We ran r2SCAN+D4 on AlCu$_2$BSe$_4$ in I$\bar{4}$, no. 82 and found that its lowest q = 0 optical phonon frequency ν$_{opt}$ (minus sign if imaginary) is 68.83 cm^-1, its direction-averaged optical dielectric constant is 7.825 and its directionally averaged long-wavelength refractive index is 2.797.

When hexagonal GeO$_2$ (uniaxial strain ∥ [1$\bar{1}$00]: -0.8%) is calculated with HSE06+BSE, the BSE refractive index at 589 nm is 1.846. Experiment gives unstrained GeO2 (quartz, P3121) a refractive index of 1.735.

We ran r2SCAN meta-GGA on Sn$_2$HfGeO$_8$ in Cmmm, no. 65 and found that its electron effective mass m* is 0.29 m₀.

We ran r2SCAN+D3(BJ) on GaInS$_3$ in Cmc2$_1$, no. 36 (+0.75% (010) biaxial strain) and found that its volume per atom is 22.5 Å³/atom.

When PdPtSi$_4$ in P4/mmm, no. 123 (at 10 GPa) is calculated with HISS (remark: without LO-TO splitting), the maximum zone-center phonon frequency (no LO-TO splitting) is 469 cm^-1.

When ZnAgPO$_4$ in I$\bar{4}$, no. 82 is calculated with v2-sregTM, the theoretical bandgap energy is 1.98 eV.

We ran HSE06 hybrid DFT on LaTiAs in P4/nmm and found that its theoretical bandgap energy is 0.00 eV.

When Ti2Zr3WC3 in P3m1 is calculated with SOGGA, the formation energy is -0.51 eV per atom.

We ran DFT (PBEsol) on InZrSc$_2$ in Pmm2, no. 25 and found that its resistivity ρ at 300 K is 45.4 μΩ·cm.

We ran SOGGA11 on Bi$_6$In$_3$CaSr$_2$ in C2/m, no. 12 and found that its volume per atom is 31.4 Å³/atom.

When AlB2-type VB$_2$ in P6/mmm, no. 191 ([0001], [1$\bar{1}$00] shear strain component = +3%) is calculated with DFT-LDA, the average DOS within approximately ±0.2 eV of the Fermi level is 0.390 states/eV per atom, the avg. Fermi velocity v$_F$ is 5.031 10⁵ m/s, the strain energy is 5.325 meV per atom and the shearing stress is 7.562 GPa.

When SrCa3S4 in P4/mmm (+0.75% uniaxial strain along [110]) is calculated with r2SCAN meta-GGA, the mean strain normal to the load axis is -0.110 %.

When HfRuCoGa in F-43m is calculated with OFR2, the formation energy is -0.57 eV per atom.

We ran rVV10 on Ti2SSeTe2 in P3m1 and found that its average DOS within approximately ±0.2 eV of the Fermi level is 0.435 states/eV per atom, its G$_{Hill}$ is 17.68 GPa, its polycrystalline Young's modulus (Hill) is 45.07 GPa, its single-crystal elastic constant C11 is 89.19 GPa, its single-crystal elastic constant C12 is 25.37 GPa and its single-crystal elastic constant C13 is 14.62 GPa.

When As$_2$GaN$_3$ in P3m1, no. 156 is calculated with HSE06 hybrid DFT (remark: doubtful: it relaxed to a cell whose proportions differ from the given one's by over 8%), the volume per atom is 17.9 Å³/atom.

We ran HSE06 hybrid DFT on Hg7Sn in Fm-3m and found that its bulk modulus is 28 GPa.

We ran DFT (PBEsol) on AlInCdSe$_3$Te in P1, no. 1 (uniaxial strain ∥ [100]: +3.6%) and found that its lowest q = 0 optical phonon frequency ν$_{opt}$ (minus sign if imaginary) is 53.61 cm^-1.

We ran DFT (PBEsol) on NiZnAl in P42/mmc (on the lattice of NiZnGa) and found that its net magnetization is 0.00 μB/atom.

When CuIn3Sb2Te2 in P-4m2 is calculated with r2SCAN meta-GGA, the volume per atom is 32.8 Å³/atom.

We ran r2SCAN meta-GGA on ordered Mg$_{0.2}$Zn$_{0.8}$S$_{0.6}$Te$_{0.4}$ in I$\bar{4}$m2, no. 119 and found that its electron effective mass m* is 0.18 m₀.

When In2Al3As2Sb3 in R3m (-4.5% biaxial strain in the (0001) plane, other dimensions held) is calculated with DFT (PBEsol), the strain energy is 53.70 meV per atom and the mean in-plane stress σ$_∥$ (positive = tensile) is -7.318 GPa.

When Al$_3$NiCa$_3$Si$_2$ in P$\bar{6}$2m, no. 189 is calculated with SCAN (remark: doubtful), the average DOS within approximately ±0.2 eV of the Fermi level is 0.443 states/eV per atom.

When WRe2S5Te in P3m1 is calculated with DFT-LDA, the average DOS within approximately ±0.2 eV of the Fermi level is 0.566 states/eV per atom and the highest spin moment of any atom is 0.000 μ_B.

When Fe2CoGa in F-43m is calculated with PBEsol+DMFT, the maximum long-time d-shell magnetic moment in the paramagnetic phase is 2.440 μ_B and the max. instantaneous d moment is 2.687 μ_B.